Mn4CoAl5 in No. 123 was studied in GGA-PBEsol (remark: without LO-TO splitting), where its top optical phonon equals 381 cm-1.